Computed values

gas-phase reaction GaH2Br → GaH + HBr by CCSD(T)//PBE0-D3(BJ) (remark: not checked against measurements) => reaction enthalpy at 298 K 185.7 kJ mol⁻¹
hydrogen-covered InN(0001), reaction GaCH3(g) + H* → GaH(CH3)* (insertion in a surface bond) at a surface In atom, θ_H = 0.75 ML, cell area 1.30 nm² by rev-vdW-DF2//r²SCAN+rVV10 (remark: not checked against measurements) => activation barrier from the adsorbed state 0.87 eV, transition-state energy relative to the separated reactants -1.29 eV, backward reaction barrier 0.34 eV
Ti-doped InGaZnO4 (R3m, 6.25% of Zn sites, 7.7×10²⁰ cm⁻³), host crystal with unmixed Ga and Zn layers at its undoped r2SCAN lattice constants, regularly spaced neutral dopants, without spin-orbit effects by r²SCAN (remark: the same calculation in HSE06 missed its lab check; the Fermi level is uncertain) => E_F − E_V 3.168 eV, upward shift of the absorption onset energy 1.446 eV
Sc_ad on Al-terminated C15-Al2Sc(111), lowest-energy termination, no surface reconstruction by r²SCAN (remark: this method missed its lab check on pure metals' adatoms; uses lower magnetic states in which it wasn't relaxed) => barrier height for migration 1.89 eV, activation energy Q for diffusion, formation plus migration, at exact stoichiometry and 300 °C 2.31 eV
Mo5Si3 (space group I4/mcm), interstitial Si by RPBE + transition-state theory with r²SCAN vibrations (remark: the same calculation in r2SCAN missed its lab check on diffusion in compounds) => log10(D_defect,c / cm² s⁻¹) at 300 °C -4.8
decomposition of *CH3OH to *CH3 and *OH over ScSi(010) terminated by both Sc and Si (lattice constants c < a < b) by harmonic transition-state theory on optB88-vdW//rev-vdW-DF2 (remark: the same calculation in rev-vdW-DF2 missed its lab check on barriers; the program warned about an electronic state) => 200 °C forward rate constant, log10(k/s⁻¹) 5.4, 300 °C forward rate constant, log10(k/s⁻¹) 6.6, 400 °C forward rate constant, log10(k/s⁻¹) 7.6, log10(k_rev/s⁻¹) at 300 °C, per site at unit coverages -11.8
interface of fcc Al(111) with overlying MnP-type NiSi(010), bottom-to-top order, 4:1 surface-cell match, maximum strain 2.2%, 14° twist between close-packed rows of successive crystals by r²SCAN (remark: an idealized interface) => d_int between the lower Al and the upper NiSi 2.00 Å, shortest interfacial Al–Si bond length, lower Al to upper NiSi 2.52 Å, shortest interfacial Al–Ni bond length, lower Al to upper NiSi 2.49 Å
Si-N bond-breaking reaction between the SiON model cluster Si(OSiH3)3-NHSiH3 and water in aqueous solution, alt. to lowest path found, associative mechanism, pure H₂O, 3 additional explicit H₂O by r²SCAN-D4/SMD//B3LYP-D4 (remark: this method missed its lab check; ωB97M-V's Si-N barriers are far below those from measured etch rates) => ΔG‡(25 °C, largest rise from reactants or any earlier minimum) 72.5 kJ mol⁻¹
the reaction cyclo[CH(SiI3)CHCHCHCH]* → cyclo[CH(SiI2)CHCHCHCH]* + I* on Ni/Si-terminated NiSi(111) by RPBE//rev-vdW-DF2 => activation barrier relative to the adsorbed reactant 0.47 eV, E_TS relative to the gas-phase reactant -0.05 eV
substitutional N at the O site in a-InGaZnO with In:Ga:Zn = 1:1:4, O site originally coordinated by two Ga at 1.84 and 1.88 Å and two Zn at 2.02 and 2.25 Å by HSE06 (relaxed in HSE06) (remark: a learned potential made the glass; not checked against measurements, and a related check on crystals missed; one site in one model) => (+/0) donor level below the conduction band 0.42 eV, (+/0) donor level above the valence band 2.00 eV
AuAl (space group P21/m), Au-Al divacancy, cell with β = 92° by RPBE (remark: the same calculation in r2SCAN missed its lab check on diffusion in compounds) => effective defect formation energy in the stoichiometric compound at 300 °C 1.16 eV
the aqueous cleavage of the In-N bond of In(OH)2(H2O)-NH2 (a cluster model of InN) by OH⁻, 3 further explicit waters, etchant at 1 mol/L, hydrolysis by ωB97M-V/SMD//B3LYP-D4 (remark: this method missed its lab check; the metal has fewer neighbors than in many solids, so may react far more easily than its film; the metal may hold too few waters; ωB97M-V's barriers on metals are below measured ones) => ΔG‡(25 °C, largest rise from reactants or any earlier minimum) 27.9 kJ mol⁻¹, log10 of the per-bond transition state theory rate in s⁻¹ at 25 °C in 1 M etchant 7.9
free-standing HfO2 slab (parent phase: polar orthorhombic Pca21, orientation: (010), cation layers: 2), polar c axis, 2 O replaced with F (2 F per O) on each face of a 26 Å² surface cell by HSE06 on r²SCAN+rVV10 geometries (remark: not checked against measurements) => energy of the parent bulk crystal relative to the bulk monoclinic (P21/c) phase 72.4 meV per cation
clean Ir(111), surface Ir atom (bonded to 9 Ir, and to Cl of the adsorbate; level with the adsorbate-free surface's top heavy atom; one of 4 alike) beside reacted WOCl4 (split into Cl3OW (on Ir) and Cl (on Ir)), adsorption density 0.98 nm⁻² by r²SCAN+rVV10 (remark: other products may be lower) => lower end of the Ir–Ir bond-length range 2.64 Å, largest bonded Ir–Ir distance 2.78 Å, bond length between surface Ir and adsorbate Cl 2.51 Å
4H-SiC, complex of substitutional N on the C site and a vacant C site, most stable configuration of each charge state by r²SCAN (remark: not checked against measurements) => relaxation volume for q = -1, E_F at the VBM -1.4 Å³, V_rel (q = -1, E_F = CBM) -1.8 Å³, ∂E^f/∂ε_biax, (001) plane, tensile ε > 0, q = -1, E_F = VBM 256 meV/%, minimum ∂E_form/∂ε over orientations, uniaxial tension along [100] with lateral relaxation, charge state -1, Fermi level at E_v -63 meV/%, max. dE_f/dε over orientations (uniaxial stress ∥ [100], tensile ε > 0, q = -1, E_F = E_VBM) 185 meV/%
gaseous YMe(OH), name: hydroxo(methyl)yttrium by ωB97M-V//ωB97X-D3(BJ) (remark: not checked against measurements) => electron affinity (adiabatic) 0.83 eV
the reaction Ru(Me-amd)2(CO)2* → Ru(Me-amd)(CO)2* + Me-amd* on Ru(0001) precovered with 10.1 H per nm², 1.59 nm² cell, Me-amd: N,N'-dimethylacetamidinate by harmonic transition-state theory on optB88-vdW//rev-vdW-DF2 (remark: the same calculation in rev-vdW-DF2 missed its lab check on clean surfaces' barriers; the search may have missed a lower arrangement of the layer; DFT didn't follow the whole path; may be too fast, as any rise to the separated fragments isn't counted) => 200 °C forward rate constant, log10(k/s⁻¹) 11.0, 300 °C forward rate constant, log10(k/s⁻¹) 11.4, 400 °C forward rate constant, log10(k/s⁻¹) 11.7, base-10 logarithm of the reaction probability per incident gas molecule at 300 °C, if not blocked by the layer 0.0
(101) surface of α-cristobalite SiO2 with a single-silanol density of 4.9 nm⁻², O atom (in a molecule with no bond to the surface; bonded to H and O; accepting an H bond from O) of intact adsorbed H2O2, adsorption density 0.61 nm⁻² by PBEsol ΔSCF on r²SCAN+rVV10 geometries (remark: its lab check passed, but had no case like this; less sure, as electrons probably drifted into a level that the hole pulls down) => BE(O 1s) relative to E_vac of the surface prior to adsorption (single-line experimental calibration) 540.95 eV, O 1s chemical shift referenced to the substrate's own O 1s line 3.01 eV
Te-alloyed polar Pca2₁ Hf0.5Zr0.5O2 with Te on 3.12% of cation sites, fully relaxed, single Zr16Hf15TeO64 SQS by r²SCAN+rVV10 => Q_Bader(Te), mean 2.49 e, Q_Bader(Hf), mean 2.73 e, Q_Bader(Zr), mean 2.69 e, Q_Bader(O), mean -1.35 e
[Ni(C4H4O6)(H2O)5](aq) ⇌ [Ni(C4H3O6)(H2O)3]⁻(aq) + 2 H2O + H⁺(aq), ligand, in any protonation state: L-tartrate by LC-ωPBE-D3(BJ)/SMD//B3LYP-D4 with no outer waters and a literature proton hydration energy (remark: the same calculation in ωB97M-V/SMD missed its lab check; the method's mean absolute error on like measurements is 4.1 log units) => acid ionization constant (pK_a) at 25 °C 10.1
gas-phase reaction Ge(OEt)4 → Ge(OH)(OEt)3 + C2H4 by ωB97M(2)//PBE0-D3(BJ) (remark: not checked against measurements) => reaction enthalpy at 298 K 58.3 kJ mol⁻¹
interstitial O in non-crystalline Ga-Zn oxide of metal ratio Ga:Zn = 2:1, at a site where it rests at charge 0 as a peroxide ion, with O bonded to Ga at 1.89 Å, Zn at 2.10 Å, and O bonded to Ga at 1.95 Å, Zn at 2.16 Å, Zn at 2.22 Å by DD-PBE0 (remark: a learned potential made the glass; not checked against measurements, and a related check on crystals missed; a single hole may be bound too weakly; one site in one model; includes a lasting rearrangement of the glass) => (0/-) acceptor level below the conduction band 1.81 eV, (-/2-) double acceptor level below the conduction band 2.71 eV, (0/-) acceptor level above the valence band 2.84 eV, (-/2-) double acceptor level above the valence band 1.94 eV
amorphous Si3N4 with NH2 and NH (rearranged, 3.4 HF adsorbed per nm²), surface unit cell of 1.16 nm² by r²SCAN+rVV10 (remark: a rebuilt layer, which a real surface needn't reach; from a provisional projection; one patch of a glass that a learned potential made) => average Si-N back-bond ICOHP before surface modification (bonds that stay intact, surface Si that receives 1 added F) -8.23 eV, back-bond strength as mean ICOHP after modification, intact Si–N bonds of surface Si bonded to 1 added F -8.34 eV
the gas-phase dissociative electron attachment e⁻ + Si(nBu)Cl2 → Si(nBu)Cl⁻ + Cl by CCSD(T)//ωB97X-D3(BJ) (remark: not checked against measurements) => thermodynamic threshold energy at 0 K 2.42 eV
t-phase Hf0.5Zr0.5O2 (P42/nmc) with 6.25% Sc (cation-site basis) and 1.56% compensating O vacancies (O-site basis), on a (111) polar-phase template at -2% epitaxial strain, in its own energetically favored orientation, one Hf15Zr15Sc2O63 quasirandom configuration by r²SCAN+rVV10 (remark: this method missed its lab check; the tetragonal cell is distorted, and is tetragonal only on average) => ΔE relative to the polar Pca2_1 film 13.7 meV per formula unit
hydroxylated β-Ga2O3(010) (terminal OH: 5.8 nm⁻², bridging OH: 5.8 nm⁻²) after 2.9 OH → F substitutions per nm², surface unit cell of 1.37 nm² by rev-vdW-DF2//r²SCAN+rVV10 => ΔE_vac vs. the unmodified surface (referenced to the potential deep in the slab) 0.76 eV
near-interfacial V_O defect with one H atom added, a-HfO2 on a-In3GaZn2O8, within non-crystalline In3GaZn2O8, 0.5 Å from interface no. 2 by r²SCAN (remark: one site in one model; the defect moves or rebonds away from this site; a lower structure may be missing; the passivant doesn't stay bonded at the defect; includes a wider rearrangement of the stack; not checked against measurements) => energy gain on capture of a free H atom (positive if bound), Fermi level at the a-In3GaZn2O8 valence band maximum 3.98 eV, binding energy with respect to atomic H (positive = exothermic binding) at E_F = E_V + E_g/2 of amorphous In3GaZn2O8 3.39 eV, binding energy of H relative to a free H atom (positive if bound), Fermi level at the CBM of amorphous In3GaZn2O8 2.80 eV
fluorine incorporated in place of oxygen in the amorphous In2O3 network, O site originally coordinated by three In atoms at 2.04, 2.05 and 2.10 Å by r²SCAN (remark: a learned potential made the glass; not checked against measurements; one site in one model; may include the glass's own relaxation; in a larger cell the conduction band may take its electrons; the ion has left its site, so it's more like an interstitial near a neutral vacancy) => (+/-) transition level below the conduction band -0.73 eV
bare Cu2O(111), ordered monolayer of the phosphonic acid C11H23O3P (R-PO(OH)2 → RPO3H* + H*, R = undec-10-enyl, H* on a surface anion), 3.23 molecules per nm², 1 per cell by BEEF-vdW on rev-vdW-DF2 geometries (remark: not checked against measurements; a non-stoichiometric surface may be more stable; includes a rearrangement of the surface) => average reaction energy per adsorbate (uncoated surface and gas as reference, negative = favourable) -2.66 eV
5-layer stack of WSe2 in AbA BcB CbC AcA CbC stacking, anion positions in capital letters, lowest atomic plane first by r²SCAN+rVV10 (remark: not checked against measurements) => layer-layer binding energy per vdW interface 22.04 meV/Å², electrostatic potential of the top vacuum region relative to the bottom one -47.2 mV, out-of-plane dipole moment per unit area P_2D (positive upward) -0.418 pC/m
amorphous InGaZnO4, O atom (bonded to 2 In and 2 Zn; 2.83 Å from the defect) at an O vacancy (charge 0; the missing O was bonded to 1 In, 1 Ga and 2 Zn; nearest metals Ga at 1.8 Å, In at 2.3 Å, Zn at 2.5 Å, Zn at 2.5 Å and Zn at 3.2 Å) by r²SCAN (remark: such values missed their lab check; a learned potential made the glass) => ¹⁷O quadrupole coupling constant (C_Q) -1.07 MHz, electric field gradient asymmetry parameter 0.43
wurtzite GaN containing 16.7 at.% boron relative to total cations, (0001) film, biaxial strain ε = +3%, one Ga40B8N48 quasirandom cell, no domain walls by PBEsol (remark: not checked against measurements) => stress-form piezoelectric constant (e33) 1.10 C m⁻², stress-form piezoelectric constant (e31) -0.03 C m⁻², stress-form piezoelectric constant (e15) -0.05 C m⁻², effective piezoelectric stress coefficient e31,f of a clamped film -0.30 C m⁻²